bare copper (111) substrate, band of the scissor of CH2 bonded to C and S (one mode per cell) at the reacting site after the step EtSH → SEt* + H* (EtSH dissociates at a bond to H), cell covering 0.9 square nanometres by PBEsol (remark: not checked against measurements; the product may have lower forms) → IR intensity per cell with the field normal to the surface 0.2 km/mol
a-In–Ga–Zn–O with cation ratio In:Ga:Zn = 3:1:2, O atom (bonded to 2 In and 1 Zn at 1.91 to 2.06 Å), pristine structure from quench run 6 by r2SCAN with semicore states (remark: such values missed their lab check; a learned potential made the glass) → ¹⁷O quadrupolar coupling constant C_Q 5.18 MHz
amorphous InGaZnO4 of low density (5.24 g/cm³), Zn atom (neighbours O at 1.88, 2.02 and 2.22 Å; H at 1.60 Å; nearest metal Zn at 2.92 Å; 1.6 Å from the defect) at interstitial H (charge -1; as H on metal; nearest metals Zn at 1.6 Å, Zn at 2.6 Å, Ga at 2.7 Å, Zn at 3.1 Å and In at 3.1 Å) by r²SCAN (remark: such values missed their lab check; a learned potential made the glass; usually not the lowest form at this charge) → ⁶⁷Zn quadrupole coupling C_Q (eQV_zz/h) 31.4 MHz, quadrupolar asymmetry parameter ηQ 0.65
gas-phase reaction Ir(iPr-amd)(CO)2 + NH3 → Ir(NH2)(CO)2 + HiPr-amd, iPr-amd: N,N'-diisopropylacetamidinato by ωB97M-V//PBE0-D3(BJ) (remark: not checked against measurements; the saddle lies below the separated products; the barrier from the reactants' complex may be much higher) → enthalpy of activation at 298 K (one step, relative to separated reactants) 9.9 kJ mol⁻¹, one-step Gibbs free energy barrier at 298 K and 1 bar relative to the separated reactants 63 kJ mol⁻¹, one-step Gibbs free energy barrier at 500 K and 1 bar relative to the separated reactants 98 kJ mol⁻¹, one-step Gibbs free energy barrier at 700 K and 1 bar relative to the separated reactants 133 kJ mol⁻¹
rutile-structured TiO₂ with 2 aluminum substituted for titanium and 1 missing oxygen atom per 16 formula units, lowest-energy configuration found, (110) film strained 50% of the way to the SnO₂ lattice, space group Cm, ideal rutile axes with a ≤ b by PBEsol on r2SCAN+rVV10 geometries (remark: not checked against measurements; the rutile cell can't hold a distortion that may lower it; for one orientation of the dopants) → site-averaged aa component of the O Born effective charge tensor -2.70 e, ⟨Z*bb⟩ of O -2.70 e, Born effective charge along c averaged over all O ions -3.12 e
initially bare β-Si3N4(10-10), after replacing 6.0 N per nm² by 3 F each, 1.32 nm² cell by r2SCAN+rVV10 (remark: a rebuilt layer, which a real surface needn't reach) → change in vacuum level on surface modification, aligned to the potential in the slab interior 0.83 eV
a-In–Ga–Zn–O with cation ratio In:Ga:Zn = 1:3:6, O atom (neighbours Ga at 1.81 Å (which has 3 O), Ga at 2.07 Å (5 O), In at 2.16 Å (5 O), Zn at 2.34 Å (5 O); 3.1 Å from the defect) at an O vacancy (charge +1; the missing O was bonded to 2 Ga and 1 Zn; nearest metals Ga at 1.6 Å, Ga at 1.8 Å, Zn at 2.5 Å, Ga at 3.4 Å and Zn at 3.5 Å) by r²SCAN (remark: not checked against measurements; a learned potential made the glass; this form is never the stable one in HSE06) → contact hyperfine parameter for O-17 -15.9 MHz, oxygen-17 principal hyperfine parameter A of smallest magnitude -2.0 MHz, intermediate-magnitude ¹⁷O A-tensor principal component -2.4 MHz, ¹⁷O hyperfine tensor eigenvalue of greatest magnitude -43.3 MHz
hydroxylated In₂O₃ (bixbyite) (111), 3.4 bridging OH/nm^2, reaction O-H* + In(NMe2)3 → O-In(NMe2)2* + HNMe2 (first ligand exchange), cell cross-section 1.78 nm² parallel to the surface by r2SCAN+rVV10 (remark: this method missed its lab check on barriers; no saddle was found; the barrier from the intact adsorbed state is unknown; the path is probably at a poor site) → E_act, measured from the start of the reaction coordinate 0.00 eV, overall energy barrier including desorption (largest rise from any state to a later one) 0.77 eV
gaseous MeN=CH2, name: N-methylmethanimine by r2SCAN-D4//ωB97X-D3(BJ) (remark: this method's mean absolute error is over its lab check's limit) → vertical ionization energy 9.66 eV
splitting of adsorbed SiClI₂ into adsorbed SiI₂ and one chlorine adatom on the silicon-terminated (210) face of TiSi (axis lengths b < c < a) by harmonic transition-state theory on r2SCAN+rVV10//rev-vdW-DF2 (remark: the same calculation in rev-vdW-DF2 missed its lab check on barriers; a bond is so stretched that an adsorbate may be little more than its pieces; only an estimate, as no saddle converged) → log10 kb (s⁻¹ per site, unit coverages) at 300 °C 9.3
amorphous Ga-Zn oxide (Ga:Zn = 1:2), H atom (neighbours Zn at 1.62 Å (which has 3 O), Zn at 1.89 Å (3 O), Zn at 2.24 Å (4 O); nearest O at 2.62 and 2.66 Å) at an O vacancy holding one H (charge 0; as H on metal; the missing O was bonded to 1 Ga and 3 Zn; nearest metals Zn at 1.7 Å, Zn at 1.9 Å, Zn at 2.3 Å, Ga at 2.7 Å and Zn at 3.3 Å) by HSE06 on r2SCAN geometries (remark: a learned potential made the glass; this form is never the stable one in HSE06) → s-channel spin population in the atom's projector augmented-wave sphere 0.005 electrons
gas-phase reaction Ti(NHtBu)(NMe2)3 → Ti(NH2)(NMe2)3 + Me2C=CH2 by PBE0-D3(BJ) (remark: not checked against measurements) → heat of reaction at 298 K (ΔH, negative if exothermic) 76.4 kJ mol⁻¹, ΔS_rxn at 298 K and 1 bar 202 J/(mol K)